HSE06-D3(BJ)//r²SCAN+rVV10 gives the reaction O-InMe(dmp)* + H2O → O-In(OH)(dmp)* + CH4 (co-reactant's ligand exchange; following O-H* + InMe2(dmp) → O-InMe(dmp)* + CH4; the grafted In is bonded to two O of the surface; dmp = 3-dimethylaminopropyl) on amorphous InGaZnO4 surface with 6.9 OH groups per square nanometer (1.16 nm² cell) (remark: one patch of a glass that a learned potential made) a calculated thin-slab band gap including surface states before the reaction of 2.79 eV, a vacuum-referenced highest occupied level of the unreacted slab of -5.93 eV, an E_LUMO of the slab vs. vacuum (before the step) of -3.14 eV, a calculated electronic gap of the thin slab model with its surface states in the TS structure of 2.02 eV, a calculated band gap of the thin slab after the reaction step (surface states included, any gas-phase product removed) of 2.70 eV and an energy of the slab's highest occupied state with respect to vacuum after reaction and desorption of any gaseous byproduct of -6.21 eV.
HSE06-D3(BJ)//r²SCAN+rVV10 predicts that the etch step (*O)(*Si)(*SiH)SiF + HF(g) + H2O(g) → (*O)(*SiH)SiF2 + *SiH + H2O(g) (HF breaking the Si-Si back bond, with H2O as the proton's relay; O inserted in one of its back bonds) on Si(100)-(2×1), with one H on each dimer atom (1.18 nm² cell) (remark: its k-points omit Γ, so the gap may be too wide) has a calculated band gap of the thin slab before the reaction step, including surface states of 2.28 eV, a vacuum-aligned HOMO level of the starting slab of -5.82 eV, an energy of the lowest unoccupied state of the initial slab, referenced to vacuum of -3.54 eV, a calculated band gap E_g of the thin slab after reaction (surface states included, any gas-phase product removed) of 2.32 eV, an E_HOMO − E_vac of the slab (after the step, any gaseous product desorbed) of -5.91 eV and a lowest unoccupied energy level of the slab relative to vacuum after the reaction step and removal of any gaseous product of -3.59 eV.
HSE06-D3(BJ)//r²SCAN+rVV10 gives the etch step (*O)3SiF + CF4(g) → (*O)2SiF2 + *OCF3 (CF4 breaking the Si-O back bond) on (101) face of low cristobalite (SiO2) bearing 4.9 F atoms per nm² (1.63 nm² cell) a calculated band gap of the thin slab before the reaction step, including surface states of 8.23 eV, a vacuum-aligned HOMO level of the starting slab of -10.3 eV, an energy of the lowest unoccupied state of the initial slab, referenced to vacuum of -2.07 eV, a calculated thin-slab bandgap (transition state, surface states included) of 3.52 eV and a calculated gap between the highest occupied and lowest unoccupied levels of the thin slab with adsorbed products, including surface states of 8.27 eV.
HSE06-D3(BJ)//r²SCAN+rVV10 gives the etch step (*N)2SiF2 + H2S(g) → (*N)SiF2(SH) + *NH (H2S breaking the Si-N back bond; once the site has reacted with 1 HF; the site also has a dative bond to *NH2) on β-Si3N4(0001) (NH2: 6.0 nm⁻², NH: 6.0 nm⁻²) (1.50 nm² cell) a calculated band gap of the thin slab before the reaction step, including surface states of 4.39 eV, a vacuum-aligned HOMO level of the starting slab of -5.19 eV, an energy of the lowest unoccupied state of the initial slab, referenced to vacuum of -0.80 eV, a calculated thin-slab bandgap (transition state, surface states included) of 4.24 eV and a calculated gap between the highest occupied and lowest unoccupied levels of the thin slab with adsorbed products, including surface states of 4.58 eV.